Calculated properties

Calculations on the reaction SiH3CH3* → CH3* + SiH3* on Ni-terminated δ-Ni2Si(100) (axes b < a < c) precovered with 7.6 CH3 per nm² (1.05 nm² surface supercell) with r2SCAN+rVV10//rev-vdW-DF2 (remark: not checked against measurements; the layer rearranges into a higher form than its reference, and a lower one may exist; the search may have missed a lower arrangement of the layer) yield a reaction energy (each species adsorbed separately) of 1.07 eV. With optB88-vdW//rev-vdW-DF2, we obtain for the reaction Hf(NH)Br* → Hf(HBr)N* on Hf/N-terminated HfN(100) (remark: this method puts whole depositions too far uphill) a reaction energy (each species adsorbed separately) of 3.35 eV. Calculations on the reaction Zr(N(CH3)2)3(Cp)* + H* → Zr(N(CH3)2)3* + CpH* on Al-terminated D023-ZrAl3(110) with rev-vdW-DF2 (remark: this method puts whole depositions too far uphill) yield a reaction energy (each species adsorbed separately) of -0.50 eV. With HSE06-D3(BJ)//r2SCAN+rVV10, we obtain for the reaction O-H* + O-InMe2* → (O)2InMe* + CH4 (later ligand exchange; following O-H* + InMe3 → O-InMe2* + CH4; the grafted In is bonded to two O of the surface) on hydroxylated monoclinic HfO2(001), with 7.6 bridging OH per nm² (1.06 nm² cell) (remark: not checked against measurements) a reaction energy (to the separated products) of 0.01 eV, a reaction energy (to the adsorbed products, before desorption) of -0.25 eV and a desorption energy of the gaseous product of 0.26 eV. With RPBE//rev-vdW-DF2, we obtain for the reaction Si2H6* → SiH3SiH2* + H* on Si-terminated TaSi2(10-12) precovered with 7.9 Br per nm² (1.53 nm² cell) (remark: not checked against measurements; the surface itself rearranges; it may split as it lands; an adsorbed state may be short-lived; the layer has a lower arrangement that the search missed; may include a further rebuilding of the surface) a reaction energy (each species adsorbed separately) of 1.35 eV. With rev-vdW-DF2, we obtain for the elementary step *SiH$_{4}$ → *SiH$_{3}$ + *H on the Si/Ti-terminated (131) facet of TiSi$_{2}$ (C54 structure, a < b < c) (remark: not checked against measurements) a reaction energy (each species adsorbed separately) of -0.57 eV. Calculations on the reaction Ni(EtCp)* + H* → Ni* + EtCpH* on Al-terminated Ni2Al3(10-11) (EtCpH: 1-ethylcyclopentadiene) with r2SCAN+rVV10//rev-vdW-DF2 (remark: this method puts whole depositions too far uphill) yield a reaction energy (each species adsorbed separately) of 1.36 eV. Calculations on bond scission in SiClF$_{3}$* yielding SiF$_{3}$* + Cl* on Si-terminated HfSi(210) (axes chosen so that b < c < a) with rev-vdW-DF2 (remark: not checked against measurements) yield a reaction energy (each species adsorbed separately) of -1.45 eV. Calculations on the reaction O-Zr(NEtMe)3* + OH → O-Zr(NEtMe)2(OH)* + NEtMe (ligand's substitution by a radical; following O-H* + Zr(NEtMe)4 → O-Zr(NEtMe)3* + HNEtMe; the grafted Zr is bonded to two O of the surface) on hydroxylated ZrO$_{2}$ (monoclinic) ($\bar{1}$11), 4.5 bridging OH/nm^2 (surface cell area 1.33 nm²) with RPBE//r2SCAN+rVV10 (remark: not checked against measurements) yield a reaction energy (from the separated reactants to the separated products) of -3.08 eV. Calculations on *CNC(CH3)NC + *O → *CNC(CH2)NC + *OH on Ni(111) with rev-vdW-DF2 (remark: not checked against measurements) yield a reaction energy (each species adsorbed separately) of 0.86 eV. With PBE0-D3(BJ) on r2SCAN+rVV10 geometries, we obtain for the reaction Al-O + H2S → Al-SH + H-O of one molecule with one Al-O bond in LaAlO$_{3}$ glass (one representative 1.78 Å bond forming angles of 95°, 100° and 135° at O, with 4 O ligands on the attacked Al and 2 Al and 2 La on the leaving O) (remark: the same calculation in r2SCAN+rVV10 missed its lab check on reaction energies; a learned potential made the glass; other bonds change too; the search is unsure in glasses with a metal; the molecule falls apart with no barrier; includes a lasting rearrangement of the glass) a reaction energy (from the free gas and the empty glass, negative if favourable) of 2.03 eV. Calculations on the etch step (*N)2SiF2 + CHF3(g) → (*N)SiF3 + *N(CHF2) (CHF3 breaking the Si-N back bond; once the site has reacted with 1 HF; the site also has a dative bond to *NH2) on β-Si$_{3}$N$_{4}$(0001) slab capped with 6.0 NH$_{2}$/nm² and 6.0 NH/nm² (1.50 nm² supercell) with rev-vdW-DF2//r2SCAN+rVV10 (remark: not checked against measurements; other bonds change too) yield a reaction energy (from the separated reactants to the product, at the best site found) of -0.04 eV. Calculations on the reaction SiF2CH3* → SiFCH3* + F* on Si-terminated ZrSi2(021) (axes c < a < b) with optB88-vdW//rev-vdW-DF2 (remark: not checked against measurements) yield a reaction energy (each species adsorbed separately) of 0.17 eV. Calculations on the reaction Si-O + NH3 → Si-NH2 + H-O of one molecule with one Si-O bond in TiSi$_{2}$O$_{6}$ glass (one site chosen for a low-lying TS, bond length 1.64 Å, attacked Si neighbors: 4 O, leaving O neighbors: 1 Si + 1 Ti, Si–O–Ti angle: 140°) with r2SCAN on r2SCAN+rVV10 geometries (remark: the same calculation in r2SCAN+rVV10 missed its lab check on reaction energies; a learned potential made the glass; the search is unsure in glasses with a metal) yield a reaction energy (from the free gas and the empty glass, negative if favourable) of -0.47 eV. Calculations on the reaction Ru(C6H6)(chd)* + O* → Ru(chd)* + cyclo[CH(O)CHCHCHCHCH]* on Ru(10-11) (chd: 1,3-cyclohexadiene) with rev-vdW-DF2 (remark: this method puts whole depositions too far uphill; an adsorbate's ring lies on the surface, and has nearly left its metal) yield a reaction energy (each species adsorbed separately) of -2.13 eV. Calculations on RuO(OH)* → RuO* + OH* on Al/Ru-terminated RuAl(110) with optB88-vdW//rev-vdW-DF2 (remark: this method puts whole depositions too far uphill) yield a reaction energy (each species adsorbed separately) of 0.34 eV. With optB88-vdW//rev-vdW-DF2, we obtain for the step in which adsorbed C$_{2}$H$_{4}$ and adsorbed O react to give adsorbed CH$_{2}$CH and adsorbed OH on Ir(100) (remark: not checked against measurements) a reaction energy (each species adsorbed separately) of -0.28 eV. Calculations on the reaction Ge-S + H2S → Ge-SH + H-S of one molecule with one Ge-S bond in GeS$_{2}$ glass (breaking one 2.15 Å bond, chosen for its low saddle-point energy, between an attacked Ge with 3 S ligands and a leaving S linking 2 Ge at an angle of 105°) with rev-vdW-DF2 on r2SCAN+rVV10 geometries (remark: the same calculation in r2SCAN+rVV10 missed its lab check on reaction energies; a learned potential made the glass; the attacked bond doesn't fully break) yield a reaction energy (from the free gas and the empty glass, negative if favourable) of -0.86 eV. With rev-vdW-DF2//r2SCAN+rVV10, we obtain for the etch step *Ni + *OH + HF(g) → *Ni-F + H2O(g) (HF turning OH into H2O; once the site has reacted with 1 HF) on clean NiO(100) surface (surface unit cell of 1.38 nm²) (remark: not checked against measurements; no Hubbard U; other bonds change too) a reaction energy (from the separated reactants to the separated products, at the best site found) of 0.16 eV. Calculations on splitting of adsorbed cyclo[CH(SiCl$_{2}$)CHCHCHCH] into adsorbed Cp and adsorbed SiCl$_{2}$ on the Si/Ti-terminated (0001) facet of Ti$_{5}$Si$_{3}$ with r2SCAN+rVV10//rev-vdW-DF2 (remark: not checked against measurements; run without spin, with rev-vdW-DF2's change with spin added; the program warned about an electronic state) yield a reaction energy (each species adsorbed separately) of -1.21 eV. With rev-vdW-DF2 on r2SCAN+rVV10 geometries, we obtain for the reaction Si-O + HBr → Si-Br + H-O of one molecule with one Si-O bond in amorphous SiO2 with one OH group to six Si (modelled as Si36O75H6) (at one 1.61 Å bond picked as typical, with the attacked Si bonded to 4 O, and the leaving O to 2 Si at an angle of 170° to the bond) (remark: the same calculation in r2SCAN+rVV10 missed its lab check on reaction energies; the glass is a bond-switching model; the attacked bond doesn't fully break) a reaction energy (from the free gas and the empty glass, negative if favourable) of 1.19 eV. With RPBE//rev-vdW-DF2, we obtain for the reaction Ta(HN(CH3)2)(N(CH3)2)4(NH)* → Ta(N(CH3)2)4(NH)* + HN(CH3)2* on N-terminated ε-TaN(10-11) (remark: this method puts whole depositions too far uphill) a reaction energy (each species adsorbed separately) of -2.86 eV. With r2SCAN+rVV10, we obtain for the etch step (*NH)2(*O)SiF + HCl(g) → (*NH)2SiClF + *OH (HCl breaking the Si-O back bond) on non-crystalline Si$_{2}$N$_{2}$O with functional groups at areal densities of 1.7 nm⁻² (NH$_{2}$), 3.4 nm⁻² (OH) and 3.4 nm⁻² (NH) (Si site with initial bond lengths Si–F 1.59 Å, Si–O 1.64 Å, Si–N 1.69 and 1.71 Å, 1.64 Å bond cleaved, 1.18 nm² cell) (remark: not checked against measurements; one patch of a glass that a learned potential made; one site of one small amorphous model; the surface is metastable, as it has a lower form) a reaction energy (from the separated reactants to the product, at the best site found) of -0.35 eV. Calculations on the reaction La-O + HBr → La-Br + H-O of one molecule with one La-O bond in La$_{2}$Si$_{2}$O$_{7}$ glass (at a representative 2.64 Å La–O bond, with the attacked La coordinated by 8 O, and the leaving O by 1 Si and 3 La at 94°, 98° and 113° to that bond) with r2SCAN on r2SCAN+rVV10 geometries (remark: the same calculation in r2SCAN+rVV10 missed its lab check on reaction energies; a learned potential made the glass; other bonds change too; the search is unsure in glasses with a metal; the molecule falls apart with no barrier; the attacked bond doesn't fully break) yield a reaction energy (from the free gas and the empty glass, negative if favourable) of 0.47 eV. Calculations on the reaction Si3H8* → SiH3SiH2SiH2* + H* on Si-terminated CoSi2(111) precovered with 2.7 Me-amd per nm² (1.49 nm² cell, Me-amd: N,N'-dimethylacetamidinate) with r2SCAN+rVV10//rev-vdW-DF2 (remark: not checked against measurements; the layer rearranges into a lower form than its reference; the layer has a lower arrangement that the search missed) yield a reaction energy (each species adsorbed separately) of -0.92 eV. With optB88-vdW//rev-vdW-DF2, we obtain for the reaction Rh(cyclo[CCHCHCHCH])(cod)* → Rh(cod)* + cyclo[CCHCHCHCH]* on Rh(100) (cod: 1,5-cyclooctadiene) (remark: this method puts whole depositions too far uphill; an adsorbate's ring lies on the surface, and has nearly left its metal) a reaction energy (each species adsorbed separately) of 0.45 eV. Calculations on H transfer to the surface (Si$_{3}$H$_{8}$* → SiH$_{3}$SiH$_{2}$SiH$_{2}$* + H*) on the Si-terminated (112) slab of tetragonal MoSi$_{2}$ with a preadsorbed I layer of 5.6 atoms nm⁻² (1.24 nm² surface supercell) with rev-vdW-DF2 (remark: not checked against measurements; the surface itself rearranges; the layer rearranges into a higher form than its reference, and a lower one may exist; the search may have missed a lower arrangement of the layer) yield a reaction energy (each species adsorbed separately) of 0.00 eV. With r2SCAN+rVV10, we obtain for the etch step (*Ge)2(*SiF)GeF → the surface without it + GeF2(g) (GeF2 leaving, with its neighbour's F; once the site has reacted with 1 F2) on bare (100) surface of Si$_{0.5}$Ge$_{0.5}$, p(2×2) reconstructed with tilted dimers (1.22 nm² supercell) (remark: not checked against measurements; for the first to leave a perfect terrace; it's only for a move to another site; one random arrangement of the alloy; other bonds change too) a reaction energy (to the adsorbed products, before desorption) of 3.52 eV. Calculations on the etch step (*Si)2SiCl2 + F(g) → (*Si)SiCl2F + *Si• (F• breaking the Si-Si back bond; once the site has reacted with 1 Cl2) on Si(100)-(2×1):Cl with one Cl on each dimer atom (surface unit cell of 1.18 nm²) with r2SCAN+rVV10 (remark: not checked against measurements; includes the strain of a crowded layer; the path was followed in a higher electronic state) yield a reaction energy (from the separated reactants to the product) of -4.94 eV. With HSE06-D3(BJ)//r2SCAN+rVV10, we obtain for the etch step *InF3 + *O + HF(g) + HF(g) → *InF3-F + *O-H + HF(g) (HF splitting its H-F bond over InF3 and O, with a second HF as the proton's relay) on fluorinated Ia-3 In$_{2}$O$_{3}$(111) carrying 10.1 F per square nanometre (at a site with one In that starts bonded to O at 2.09, O at 2.17, O at 2.29, F at 2.11, F at 2.16 and F at 2.24 Å, 1.78 nm² cell) (remark: not checked against measurements; a surface atom is also pulled from its site; the surface has many forms, and lower ones may exist) a reaction energy (from the separated reactants to the separated products) of -0.26 eV, a reaction energy (from the separated reactants to the adsorbed products, before desorption) of -0.56 eV and a desorption energy of the gaseous product of 0.31 eV. Calculations on AlClF_ads → AlCl_ads + F_ads on aluminum-terminated NiAl(100) with r2SCAN+rVV10//rev-vdW-DF2 (remark: this method puts whole depositions too far uphill) yield a reaction energy (each species adsorbed separately) of -0.40 eV. With r2SCAN+rVV10, we obtain for the reaction AlMe2* → AlMe* + Me* (further dissociation; following AlMe3 → AlMe2* + Me*; the grafted Al is bonded to two O and one Zn of the surface) on pristine wurtzite ZnO(10$\bar{1}$0) (surface cell area 1.34 nm²) (remark: not checked against measurements) a reaction energy of -0.08 eV.